First-principles data

Crystal, Space group, Functional, Result
HgCdBr3, #12, r2SCAN+SOC, energy separation of the spin-split valence bands 0.00 meV; valence-band spin-splitting strength αv 0.00 eV Å; conduction-band spin splitting 0.00 meV; linear spin-splitting coefficient of the conduction band 0.00 eV Å
C2H6O6Sr, #19, r2SCAN+SOC, energy separation of the spin-split valence bands 2 meV; conduction-band spin splitting 0.00 meV